Computed values

When tetragonal Al4MgSc5 (P4/mmm, #123) is calculated with r2SCAN, the E_form is -0.39 eV per atom.
When rhombohedral Cr3Al7Te14 (R-3, #148) is calculated with r²SCAN+rVV10, the E_form is -0.47 eV per atom.
We ran r2SCAN on LiBeAl3Si33C36 (Cm) and found that its E_form is -0.25 eV per atom.
When orthorhombic Sn3InNi4 (Pmmn, #59) is calculated with r2SCAN, the E_form is -0.17 eV per atom.
When orthorhombic Ti16B16H (Pmm2, #25) (NM calculation) is calculated with r2SCAN, the E_form is -0.87 eV per atom.
We ran r²SCAN+rVV10 on PbGeO4 (I41/a) and found that its E_form is -1.41 eV per atom.
When monoclinic Ti3Sc3N5 (C2/m, #12) is calculated with PBEsol, the E_form is -1.87 eV per atom.
We ran r2SCAN on Ti29N30 (P-1) and found that its E_form is -1.93 eV per atom.
When orthorhombic Zr4BC (Imma, #74) is calculated with r2SCAN, the E_form is -0.55 eV per atom.
When orthorhombic InPt2K2 (Immm, #71) is calculated with r²SCAN+rVV10, the E_form is -0.30 eV per atom.
When rhombohedral OsWV3Hf (R3m, #160) is calculated with r2SCAN, the E_form is -0.27 eV per atom.
When orthorhombic LiSbSeS (Pnma, #62) is calculated with r²SCAN+rVV10, the E_form is -0.74 eV per atom.